crystal  system  functional  remark  result
Si(100)-(2×1):Cl with one Cl per dimer atom  reaction Cl* + Si2H6 → H* + SiH2(SiH3)Cl, 1.18 nm² cell  r2SCAN+rVV10  this method missed its lab check on barriers; a lower, reacted state exists  E_TS − E_IS, with the adsorbed state as initial state (IS) 1.58 eV
SiO2 (amorphous, Si-CH3 coverage 4.1 nm⁻²)  etch step (*O)3Si(CH3) + HF(g) + HF(g) → (*O)2SiF(CH3) + *OH + HF(g) (HF breaking the Si-O back bond, with a second HF as the proton's relay), at the Si that starts bonded to O at 1.62, O at 1.64, O at 1.67 and C at 1.85 Å, whose 1.62 Å bond breaks, 1.45 nm² cell  r2SCAN+rVV10  this method missed its lab check on barriers; may include the release of crowding strain; one patch of a glass that a learned potential made; one site of one small amorphous model  E(TS) − E(adsorbed reactants) 0.74 eV; saddle-point energy relative to the separated-reactant asymptote -0.21 eV; reverse barrier height measured from the adsorbed product state 0.39 eV